HSE06 run on wurtzite GaN in P63mc, Ge on Ga's site next to a vacancy of Ga, charge +1, spin 3/2, about C1 symmetry, nucleus: Ga with 4 N at 1.93 to 1.94 Å, 3.89 Å from the atom with the most spin, mean of 3 alike (remark: the ground state is unsure; the isotropic part lacks core polarization) finished: isotropic ⁶⁹Ga hyperfine coupling a = -34.1 MHz, axial ⁶⁹Ga hyperfine coupling b (A∥ = a + 2b) = -0.35 MHz